First-principles data

- 4H-silicon carbide, N<sub>C</sub>–O<sub>i</sub> pair, 4H structure, charge state +1, at the carbon site coordinated by 4 silicon atoms at 1.88 to 1.90 Å: r2SCAN (remark: such values missed their lab check) C 1s XPS binding energy shift from the pristine host (initial-state approximation, one atom 2.5 Å away from the defect center) 1.35 eV, mean initial-state C 1s binding energy shift of 2 atoms at 2.7 Å from the defect centre, relative to the pristine crystal 0.54 eV, mean initial-state C 1s binding energy shift of 2 atoms at 2.8 Å from the defect centre, relative to the pristine crystal 0.44 eV, mean initial-state C 1s binding energy shift of 2 atoms at 3.2 Å from the defect centre, relative to the pristine crystal 0.56 eV, mean initial-state C 1s binding energy shift of 2 atoms at 3.6 Å from the defect centre, relative to the pristine crystal 0.45 eV
- C (Fd-3m), Al on C's site next to interstitial H, charge 0: r2SCAN (remark: such values missed their lab check) mean initial-state C 1s binding energy shift of 2 atoms at 2.6 Å from the defect centre, relative to the pristine crystal 0.15 eV, C 1s XPS binding energy shift from the pristine host (initial-state approximation, one atom 2.7 Å away from the defect center) 0.15 eV, mean initial-state C 1s binding energy shift of 2 atoms at 2.9 Å from the defect centre, relative to the pristine crystal 0.15 eV, C 1s XPS binding energy shift from the pristine host (initial-state approximation, one atom 3.1 Å away from the defect center) 0.11 eV, C 1s XPS binding energy shift from the pristine host (initial-state approximation, one atom 3.4 Å away from the defect center) 0.20 eV, C 1s XPS binding energy shift from the pristine host (initial-state approximation, one atom 3.7 Å away from the defect center) 0.25 eV